Calculated properties

La2Ir4Sn3Sb in P-4m2, O_{i}^{0}, periodic cell with 30 atoms | PBEsol | electronic density of states near the Fermi level (within about 0.4 eV) 0.464 states/eV per atom
Rh2AsSb in P2_1/c, Bi_{As}, 12.5% Bi-doped | HSE12s | electronic density of states near the Fermi level (within about 0.4 eV) 0.311 states/eV per atom
MoSi2-type Ti2Pd | SOGGA11 | electronic density of states near the Fermi level (within about 0.4 eV) 0.774 states/eV per atom
Mo2C (dimolybdenum carbide) in P-31m, Mg_{Mo}, 1 in every 18 substituted | r2SCAN | electronic density of states near the Fermi level (within about 0.4 eV) 0.550 states/eV per atom
La2Pd3NiGa2 in P3m1 | r2SCAN+rVV10+SOC | electronic density of states near the Fermi level (within about 0.4 eV) 0.572 states/eV per atom
Ti5V8 in R-3m, Vac_{Ti}^{0} (12-fold site), periodic cell with 52 atoms | r2SCAN | electronic density of states near the Fermi level (within about 0.4 eV) 1.599 states/eV per atom
LaTa4O12 in Im-3m | r2SCAN+D3(BJ)-ATM | electronic density of states near the Fermi level (within about 0.4 eV) 0.377 states/eV per atom
YRu2GeC in Cmcm, La_{Y}, 16.7% La-doped | r2SCAN | electronic density of states near the Fermi level (within about 0.4 eV) 0.580 states/eV per atom
Ta3ReSe8 in Imm2 | LDA | electronic density of states near the Fermi level (within about 0.4 eV) 0.394 states/eV per atom
Nb4C2SiSn in P-6m2, Si_{Sn}^{0}, periodic cell with 32 atoms | PBEsol | electronic density of states near the Fermi level (within about 0.4 eV) 0.470 states/eV per atom
TaNbN2 in P-3m1 | LDA | electronic density of states near the Fermi level (within about 0.4 eV) 0.297 states/eV per atom
Fe6SnSi in P4/mmm | OFR2 | electronic density of states near the Fermi level (within about 0.4 eV) 0.798 states/eV per atom | near-EF spin polarization -24.15 % | largest on-site spin moment 2.632 μ_B
Hf2CN in I4_1/amd, O_{N}, 1 in every 8 substituted | r2SCAN+D3(BJ) | electronic density of states near the Fermi level (within about 0.4 eV) 0.213 states/eV per atom
Sc3ZrSn2 in P-4m2, neutral Sc-on-Zr antisite, 24-atom cell | r2SCAN+SOC | electronic density of states near the Fermi level (within about 0.4 eV) 0.732 states/eV per atom
CrSb3Se4S4 in C2/m | vdW-DF-C09 | electronic density of states near the Fermi level (within about 0.4 eV) 0.309 states/eV per atom | near-EF spin polarization -3.94 % | largest on-site spin moment 2.324 μ_B
WMoSi4C6 in P3m1, V_{C}^{0} (site 5 of 6), periodic cell with 48 atoms | HISS | electronic density of states near the Fermi level (within about 0.4 eV) 0.191 states/eV per atom